First-principles data

HSEsol predicts that trigonal Be4GeTe5 (space group P3m1, trigonal) has a formation energy of -0.37 eV per atom.
r²SCAN+DMFT at 600 K with J = 0.3 eV and a fixed double counting, paramagnetic, with an assumed rate for phonons gives cubic Ru2MnGe (space group Fm-3m, cubic) (j: 0.3, double counting: fixed, bands: r2scan, kelvin: 600) a paramagnet's resistivity at 600 K by DMFT of 136 μΩ cm.
r²SCAN+rVV10 gives the (110) surface of NaMg4Ag3Sb4 (space group P-43m) a surface energy of 0.65 J/m².
perturbation theory (r²SCAN) predicts that monoclinic Te8S (space group C2, monoclinic) (temperature: 600, bands: hse06, carriers: holes, doping: 19) has an electronic permittivity, as AMSET was given it of 17.4.
DFT (r2SCAN) predicts that the tetragonal TiFe4Co4ZnGa2 (100) surface (space group I-4m2, tetragonal) has a work function of 4.59 eV.
DFT (r2SCAN) gives tetragonal BaMg2Zn4 (space group I4/mmm, tetragonal) a formation energy of -0.16 eV per atom.
Boltzmann equation in r²SCAN+U gives tetragonal Lu2BiGa3Mo2O12 (space group I41/acd, tetragonal) (temperature: 300) a mean width of the phonons, as a share of their frequency, in r2SCAN+U at 300 K of 2.4 % and a share of the lattice thermal conductivity that is tunnelling between modes at 300 K by the Boltzmann equation in r2SCAN+U of 21.78 %.
r²SCAN+U gives Ag2NiTeO5 (space group P-1) a theoretical band gap of 0.59 eV.
DFT (r2SCAN) gives tetragonal Sr4Ta3O10 (space group I4/mmm, tetragonal) a net magnetic moment of 0.00 μB per atom.
r²SCAN+rVV10 gives Li6WNiAs4 (space group I222) a bulk modulus of 52 GPa.
hybrid DFT (HSE06) gives tetragonal ZnBeS2 (space group P-4m2, tetragonal) a theoretical band gap of 4.12 eV.
DFT (r2SCAN) predicts that triclinic FeGeSi30 (space group P1, triclinic) has a bulk modulus of 96 GPa.